DFT results

formula & space group & case & theory & result \\
\hline
SnGeO4 & P21/c & - & MACE-MPA-0+D3(BJ) (machine-learned potential) & formation energy per atom -1.88 eV atom⁻¹ \\
rocksalt hafnium carbide & Fm-3m & Sc_Hf, substituted fraction x = 1/16 & PBE & DOS near E_F (about ±0.4 eV) 0.147 states/eV per atom \\